DFT results

| Crystal | Symmetry | Case | Method | Remark | Result |
|---|---|---|---|---|---|
| diamond cubic Si | Fd-3m | Au on Si's site next to Bi on Si's site, charge -1, spin 1/2, about C1 symmetry | DD-PBE0 on HSE06 geometries | - | total spin-up minus spin-down population of the Au atoms 0.17 electrons; total spin-up minus spin-down population of the Bi atoms 0.01 electrons; total spin-up minus spin-down population of the Si atoms 0.82 electrons |
| 4H-SiC | P63mc | Au on Si's site, 4H polytype, charge -1, spin 1, on the hexagonal site of Si, about Cs symmetry | hybrid DFT (HSE06) | the ground state is unsure | total spin-up minus spin-down population of the Au atoms 0.45 electrons; total spin-up minus spin-down population of the C atoms 1.37 electrons; total spin-up minus spin-down population of the Si atoms 0.18 electrons |